Computed values

DFT (PBEsol) gives Ru3AlSi2 (space group P-3m1) a RuAl–RuSi mixing energy (Pm-3m endmembers as reference) of -62.74 meV per atom, a Poisson's ratio (Voigt–Reuss–Hill average) of 0.293, an isotropic aggregate V_P of 7.094 km/s, a shear sound speed (polycrystalline) of 3.840 km/s and a Debye temperature from elastic constants of 550.1 K.